In experiments on Tl2O (R-3m), the formation enthalpy is -42.1 kcal/mol, or -0.609 eV/atom. HSE06+D3 gives trigonal dithallium oxide (Tl₂O) in P-3m1 an E_form of -0.48 eV/atom.